DFT results

compound & symmetry & case & functional & remark & result \\
\hline
tetragonal Y$_{2}$OsPt$_{3}$Si$_{4}$ & P-4m2, tetragonal & (001) plane strained biaxially by +2.4%, remaining dimensions unchanged & HISS+SOC & - & density of states within about 0.2 eV of the Fermi level 0.230 states/eV per atom \\
cubic CdNi$_{3}$O$_{4}$ & Pm-3n, cubic & - & r2SCAN & - & computed band gap 0.0 eV \\
rhombohedral La$_{2}$ZnPtO$_{6}$ & R-3, rhombohedral & - & r2SCAN & - & electron effective mass 1.25 m_e \\
MnRh2Sb & I4/mmm & - & optB86b-vdW+SOC & - & density of states within about 0.2 eV of the Fermi level 0.363 states/eV per atom; largest spin moment on one atom 3.557 μB; largest orbital moment on one atom, in size 0.037 μB \\
HfZrTiSe6 & P312 & +1.5% biaxial strain in the (0001) plane, other dimensions held & TASK & - & computed smallest direct gap 1.212 eV \\
Ti2Mo2Ru & I4/mmm & -2.4% uniaxial strain along [100] & r2SCAN & - & volume 15 Å³/atom \\
monoclinic ScInO$_{3}$ & P2/m, monoclinic & - & r2SCAN & - & formation energy -2.5 eV/atom \\
LaGaH4F2 & I4/mmm & - & vdW-DF & doubtful & electron effective mass 0.93 m_e \\
orthorhombic IrCu$_{2}$Al$_{4}$ & Cmmm, orthorhombic & - & HSE06 & - & volume 14 Å³/atom \\
CuFeBr2I2 & P1 & -1% biaxial strain in the (001) plane & HSE06 & - & hole mass (harmonic mean over directions) 2.118 m_e; largest spin moment on one atom 3.929 μB; energy relative to the unstrained cell 0.127 meV/atom; mean in-plane stress, positive in tension -0.057 GPa \\
Mg4La2PtAg & Amm2 & - & HSE06 & - & bulk modulus 54 GPa \\
trigonal VMo$_{2}$TaSe$_{8}$ & P3m1, trigonal & - & HSEsol & - & computed band gap 0.0 eV \\